First-principles data

Within RPBE ΔSCF on r²SCAN+rVV10 geometries, a Br atom (bonded to Ti, and to Ir of the surface; one of 3 alike) of intact adsorbed TiBr4 on O-covered Ir(111) (0.25 ML, fcc sites, 2×2) (adsorbed at an areal density of 0.98/nm²) (remark: its lab check passed, but had no case like this; at best metastable, as a reacted form is lower; a bond of the surface opens) is found to have a BE(Br 3d5/2) relative to the Fermi edge with single-line experimental calibration of 68.61 eV.
A Br atom (in Br3Ti; bonded to Ti) of reacted TiBr4 (split into Br3Ti (on O and Ru) and Br (on Ru)) on Ru(0001) slab with an ordered (2×2) overlayer of O adatoms in threefold hcp positions (¼ monolayer) (adsorbed at an areal density of 0.99/nm²) was studied in RPBE ΔSCF on r²SCAN+rVV10 geometries (remark: its lab check passed, but had no case like this; other products may be lower), where its BE(Br 3d5/2) relative to the Fermi edge with single-line experimental calibration equals 68.32 eV.